Cr2HfGeSe6 (space group Fdd2)
functional: r2SCAN
V/N: 23 Å3/atom

MgNiH4 (space group I4/mcm)
functional: r2SCAN
remark: the crystal is unstable
energy required to liberate one H2 molecule: -2.99 eV per molecule

CuMnVI6 (space group P-1)
functional: r2SCAN+U+rVV10
D_calc: 5.05 g/cc

MgSc2TaS6 (space group Imma)
functional: r2SCAN+rVV10
V/N: 21 Å3/atom

Zr2Te3F2 (space group P2/m)
functional: r2SCAN+rVV10
V/N: 27 Å3/atom

Zn2GaO2(AsO4) (space group P21/m)
functional: r2SCAN+rVV10
V/N: 11 Å3/atom

In3GaBi4 (space group P-43m)
functional: r2SCAN+rVV10
D_calc: 7.17 g/cc
formation energy with respect to competing phases: 10 meV per atom
atomization energy per atom: 2.66 eV/atom
DOS at the Fermi level: 0.04 per eV per atom

Li3Te2 (space group P6/mmm)
functional: r2SCAN
computed energy band gap: 0.0 eV

AuMoN (space group P-3)
functional: r2SCAN
V/N: 13 Å3/atom

YFe2OsB2 (space group P6_422)
functional: r2SCAN
formation enthalpy: -0.3 eV/atom

Gd (space group Fm-3m)
functional: r2SCAN
magnetic moment per atom: 0.0 μ_B/atom
observed: Gd (α): saturation moment per atom = 7.63 μB (at ~0 K, easy axis 30° to c)

GeTaN3 (space group P2_1/m)
functional: r2SCAN
magnetic moment per atom: 0.0 μ_B/atom

AlCrO3 (space group R-3)
functional: r2SCAN+U
magnetic moment per atom: 0.0 μ_B/atom

CoNi5Si3 (space group Pnma)
functional: r2SCAN
magnetic moment per atom: 0.0 μ_B/atom

Ni3Fe8TeO18 (space group P3)
functional: r2SCAN+U
remark: the magnetic order is undecided
maximum local magnetic moment: 3.91 Bohr magnetons
magnetization: 0.08 T
FM stabilisation energy against the most favourable competing order: -186 meV per magnetic atom

Ga2HfTaN5 (space group Pmc2_1)
functional: r2SCAN
computed energy band gap: 1.4 eV